DFT-r2SCAN run on SrLaCuTiO6 in P2/c finished: formation energy per atom = -2.8 eV per atom
DFT-r2SCAN run on yttrium gallium iridium oxide (Y3Ga3Ir2O12) in Ia-3d, no. 230 finished: formation energy per atom = -2.4 eV per atom
DFT-r2SCAN run on Ru-Ga compound Ru3Ga in P63/mmc, no. 194 finished: formation energy per atom = 0.0 eV per atom
DFT-r2SCAN run on V3BiSr4Rb4O16 in P1, no. 1 finished: formation energy per atom = -2.6 eV per atom
r2SCANh run on TcCu16B15S32 in P-4, no. 81 finished: formation energy per atom = -0.5 eV per atom
DFT-r2SCAN run on Na2ThIr4Si4 in I4/mmm finished: formation energy per atom = -0.8 eV per atom
optB86b-vdW run on bismuthyl nitrate in Pcca, no. 54 finished: formation energy per atom = -0.8 eV per atom
DFT-r2SCAN run on Sc3Hf2B4N3 in P63mc finished: formation energy per atom = -1.6 eV per atom
DFT-r2SCAN run on Sr3Cu2In3 in C2/m finished: formation energy per atom = -0.4 eV per atom
r2SCAN+rVV10 run on ZrSi3S8 in P21, no. 4 finished: formation energy per atom = -1.0 eV per atom
r2SCAN+rVV10 run on bismuth pentafluoride in Pnma, no. 62 finished: formation energy per atom = -2.0 eV per atom
DFT-r2SCAN run on copper platinum technetium oxide (CuPt14TcO16) in P-1, no. 2 finished: formation energy per atom = -0.5 eV per atom
DFT-r2SCAN run on Mg-Co compound Mg3Co in P63cm, no. 185 finished: formation energy per atom = 0.2 eV per atom
DFT-r2SCAN run on lithium mercury aluminum sulfide (Li2HgAl2S5) in C2, no. 5 finished: formation energy per atom = -1.2 eV per atom
DFT-r2SCAN run on silver magnesium oxide (AgMg15O16) in I4/mmm, no. 139 finished: formation energy per atom = -2.8 eV per atom
DFT-r2SCAN run on potassium titanium molybdenum sulfide (KTi3Mo10S26) in Pm, no. 6 finished: formation energy per atom = -1.1 eV per atom
DFT-r2SCAN run on zirconium telluride (Zr3Te2) in I4/mmm, no. 139 finished: formation energy per atom = -0.8 eV per atom
DFT-r2SCAN run on Mg2CdZnTe4 in I-4 finished: formation energy per atom = -0.8 eV per atom
DFT-r2SCAN run on LaGaAl44Si14 in P4/m finished: formation energy per atom = 0.1 eV per atom
DFT-r2SCAN run on Ti6Ba4O13N in Fmm2, no. 42 finished: formation energy per atom = -3.2 eV per atom
r2SCAN+rVV10 run on bismuth indium sulfide (BiInS3) in P321, no. 150 finished: formation energy per atom = -0.6 eV per atom
DFT-r2SCAN run on LiP3H2 in Pc, no. 7 finished: formation energy per atom = -0.2 eV per atom
HSE06+D3 run on sodium tin phosphide (NaSnP) in R3m, no. 160 finished: formation energy per atom = -0.4 eV per atom
r2SCAN+rVV10 run on Ga4As3P in P-43m finished: formation energy per atom = -0.5 eV per atom